Compound, Symmetry, Case, Theory, Remark, Result
o-hafnium(IV) oxide, "Pca2₁, No. 29", "W_Hf, total spin moment of 3 μB in the -1 charge state and 2 μB in the -2 charge state", r2SCAN, one charge is never the lowest (negative U); such values missed their lab check, "E(q = -1, R_eq of q = -2) − E(q = -1, R_eq of q = -1) 1.43 eV; S (q = -1, from the q = -2 geometry) 60; effective phonon frequency ħΩ for charge state -1 in the -1/-2 configuration coordinate diagram 20 meV; effective phonon frequency ħΩ for charge state -2 in the -1/-2 configuration coordinate diagram 21 meV; emission bandwidth at 0 K for hole capture by a center of charge -2 0.49 eV"
4H-carborundum, -, "Ti_Si-Mg_Si pair, kk configuration on Si sites, total magnetic moment 2 μ_B for q = 0 and 1 μ_B for q = -1", DD-r²SCAN, the spin is unsure; such values missed their lab check, "E(q = 0, R_eq of q = -1) − E(q = 0, R_eq of q = 0) 0.31 eV; S (q = 0, from the q = -1 geometry) 4.5; effective phonon frequency ħΩ for charge state 0 in the 0/-1 configuration coordinate diagram 60 meV; E(q = -1, R_eq of q = 0) − E(q = -1, R_eq of q = -1) 0.35 eV; S (q = -1, from the q = 0 geometry) 4.7; effective phonon frequency ħΩ for charge state -1 in the 0/-1 configuration coordinate diagram 66 meV"